Simulation summary

- a-Ti0.6Al0.4O1.8: r2SCAN+rVV10 (remark: a learned potential made the glass) Cahill minimum lattice thermal conductivity at room temperature 1.3 W/m-K, high-T Cahill-Watson-Pohl minimum thermal conductivity 1.6 W/m-K, longitudinal acoustic (LA) sound velocity vLA 7.05 km s⁻¹, shear wave velocity 3.74 km s⁻¹
- amorphous silicon lanthanum aluminum oxynitride (La/(Si+La+Al) = 0.18, Al/(Si+La+Al) = 0.06, N/(N+O) = 0.59): r2SCAN+rVV10 (remark: a learned potential made the glass) density 3.66 g cm⁻³
- a-Ta0.45Te0.55O2.23: r2SCAN+rVV10 (remark: a learned potential made the glass; this method failed its lab check; its conductivities tend to be low) Allen–Feldman κ at 600 K 0.635 W/m-K
- amorphous aluminum oxynitride (N/(N+O) = 0.39): r2SCAN+rVV10 (remark: a learned potential made the glass) density 3.06 g cm⁻³